crystal & case & theory & remark & result \\
\hline
clean (110) facet of Mo & reaction [C5H14NSi]* + Ta(NtBu)(NMe2)3 → NMe2* + [C5H14NSi]Ta(NtBu)(NMe2)2* (Ta(NtBu)(NMe2)3 = (tert-butylimido)tris(dimethylamido)tantalum) at a full inhibitor layer of (dimethylamino)trimethylsilane (bound by SiMe3(NMe2) → SiC5H14N* + ½ H2; 2.0 per nm²), in-plane cell area 1.54 nm², pressure of the gas 10 Pa & transition-state theory on r2SCAN+rVV10 & not checked against measurements; an unconfirmed saddle; the product can fall back, so it assumes a further step that takes 1 s; with estimated vibrations & log10(r$_{net}$ / s⁻¹) per site at 150 °C, competing reactions neglected -23.6; log10(r$_{net}$ / s⁻¹) per site at 250 °C, competing reactions neglected -20.4; log10(r$_{net}$ / s⁻¹) per site at 350 °C, competing reactions neglected -19.2 \\
clean (111) facet of Pt & H2 adsorbed on a full inhibitor layer of acetic acid (bound by AcOH → C2H3O2* + ½ H2; 7.2 per nm²), cell footprint 1.67 nm² & r2SCAN+rVV10 & a bond of the adsorbed molecule is much longer than in the gas & shortest hydrogen–platinum distance, from the molecule to the surface 1.69 Å; increase in d(H-H) over its gas-phase value for the adsorbed molecule's most stretched H-H bond 22 %; net Bader charge of the adsorbed molecule 0.12 e \\
clean, unfunctionalized surface of amorphous HfO$_{2}$ & reaction [C6H5N]H* + Ru(EtCp)2 → [C6H5N]Ru(EtCp)* + EtCpH (Ru(EtCp)2 = bis(ethylcyclopentadienyl)ruthenium) at a full inhibitor layer of aniline (bound by aniline → C6H6N* + H*; 1.7 per nm²), cell footprint 1.19 nm² & HSE06-D3(BJ)//r2SCAN+rVV10 & not checked against measurements; crowded by its periodic images; one patch of a glass that a learned potential made & activation energy E$_{a}$ referenced to the adsorbed state 3.58 eV \\
clean (111) facet of Cu & reaction Si2Cl6 → Si2Cl5* + Cl* at a full inhibitor layer of aniline (bound by aniline → C6H6N* + ½ H2; 5.4 per nm²), less one molecule per cell,, cell footprint 1.48 nm² & rev-vdW-DF2//r2SCAN+rVV10 & not checked against measurements; the inhibitors move aside, over an unknown barrier & energy of the adsorbed products relative to the separated reactants 1.36 eV \\